Computed values

## orthorhombic HfNiP (Pnma), vanadium atom occupying a Hf lattice site, substituted fraction x = 1/8
HSE06 results
substitutional energy: 1.21 eV